Computed values

## LiAgAl2Se4 (space group I-4)
HISS results
calculated E$_g$: 3.7 eV

## AgCo$_2$Sn$_4$ (space group R$\bar{3}$m)
r2SCAN meta-GGA results
calculated E$_g$: 0.0 eV

## ZnGa$_3$ (space group P4/mmm)
HSE06 hybrid DFT results
calculated E$_g$: 0.0 eV

## In$_8$Pb$_2$AsP$_3$ (space group Pm)
DFT-LDA results
calculated E$_g$: 0.0 eV

## NiAs-type aluminium arsenide, +1% uniaxial strain along [0001]
HSE06 hybrid DFT results
calculated E$_g$: 0.0 eV
expt.: unstrained AlAs (F-43m): band gap 2.2 eV (298 K)

## V$_6$Cr$_2$Mo$_3$In (space group Immm), at 12 GPa
HSE06 hybrid DFT results
calculated E$_g$: 0.0 eV

## TaRhCo4 (space group F-43m)
HSE06 hybrid DFT results
calculated E$_g$: 0.0 eV

## vanadium digermanide (VGe$_2$) (space group P6$_2$22), -2% biaxial strain in the (0001) plane
r2SCAN meta-GGA results
calculated E$_g$: 0.0 eV

## Cd3HgS2Se2 (space group R3m)
GW (G0W0 from r2SCAN) results
calculated E$_g$: 1.1 eV

## Y$_3$Sc$_3$AsSe$_5$ (space group Cm)
HSE06 hybrid DFT results
calculated E$_g$: 0.0 eV

## manganese silicide (MnSi) (space group P2$_1$3), on the lattice of WSi
revTPSS results
calculated E$_g$: 0.0 eV

## Ba$_3$Sr$_3$Pb$_2$SbGe$_3$ (space group C2), -1% biaxial strain in the (010) plane
HSE12s results
calculated E$_g$: 0.0 eV

## MgO (space group Fm-3m)
LDA+U results
calculated E$_g$: 5.0 eV
expt.: band gap 7.8 eV (magnesia)

## Ba$_3$SrFe$_2$Se$_9$ (space group P3m1), at 1.5 GPa
HSE06 hybrid DFT results
remark: not the ground state
calculated E$_g$: 0.0 eV

## PbCdSTe (space group R3m)
SCAN results
calculated E$_g$: 0.6 eV

## Ta$_4$W$_5$ (space group I4/mmm)
HSE06 hybrid DFT results
calculated E$_g$: 0.0 eV